According to r2SCAN, K2Zn3(SeO3)4 in C2/c has a B/G ratio of 2.46, a longitudinal sound velocity of 3.55 km s⁻¹, a transverse wave speed cT of 1.83 km s⁻¹, a vm of 2.04 km s⁻¹, a Debye temperature TD of 241 K and a κL,min of 0.63 W m-1 K-1. At the r2SCAN+rVV10 level, La2YSnN in P4/mmm (remark: metallic, and in good metals electrons carry most of the heat) shows a B/G ratio of 1.75, a longitudinal sound velocity of 4.66 km s⁻¹, a transverse wave speed cT of 2.65 km s⁻¹, a vm of 2.95 km s⁻¹, a Debye temperature TD of 301 K and a κL,min of 0.65 W m-1 K-1. At the r2SCAN level, TiPt7Si2 in I4/mmm (remark: metallic, and in good metals electrons carry most of the heat) shows a B/G ratio of 2.55, a longitudinal sound velocity of 4.79 km s⁻¹, a transverse wave speed cT of 2.43 km s⁻¹, a vm of 2.72 km s⁻¹, a Debye temperature TD of 327 K and a κL,min of 0.87 W m-1 K-1. According to r2SCAN, calcium iron silicide (Ca2FeSi2) in C2/m, #12 (remark: metallic, and in good metals electrons carry most of the heat) has a B/G ratio of 1.32, a longitudinal sound velocity of 6.28 km s⁻¹, a transverse wave speed cT of 3.86 km s⁻¹, a vm of 4.26 km s⁻¹, a Debye temperature TD of 462 K and a κL,min of 1.0 W m-1 K-1. At the r2SCAN level, lanthanum iridium gallium phosphide (LaIr2GaP) in P4/nmm, #129 (remark: metallic, and in good metals electrons carry most of the heat) shows a B/G ratio of 3.17, a longitudinal sound velocity of 4.56 km s⁻¹, a transverse wave speed cT of 2.15 km s⁻¹, a vm of 2.42 km s⁻¹, a Debye temperature TD of 276 K and a κL,min of 0.73 W m-1 K-1. At the r2SCAN level, intermetallic Sr2Rh4InGa3 in P-4m2, #115 (remark: metallic, and in good metals electrons carry most of the heat) shows a B/G ratio of 3.19, a longitudinal sound velocity of 4.33 km s⁻¹, a transverse wave speed cT of 2.04 km s⁻¹, a vm of 2.29 km s⁻¹, a Debye temperature TD of 252 K and a κL,min of 0.64 W m-1 K-1. According to r2SCAN+U, CrP3O9 in P-6c2, #188 has a B/G ratio of 2.73, a longitudinal sound velocity of 5.76 km s⁻¹, a transverse wave speed cT of 2.86 km s⁻¹, a vm of 3.21 km s⁻¹, a Debye temperature TD of 400 K and a κL,min of 1.1 W m-1 K-1. According to r2SCAN, uranium cobalt silicide (UCo2Si2) in I4/mmm, #139 (remark: metallic, and in good metals electrons carry most of the heat) has a B/G ratio of 1.60, a longitudinal sound velocity of 5.52 km s⁻¹, a transverse wave speed cT of 3.22 km s⁻¹, a vm of 3.58 km s⁻¹, a Debye temperature TD of 434 K and a κL,min of 1.1 W m-1 K-1.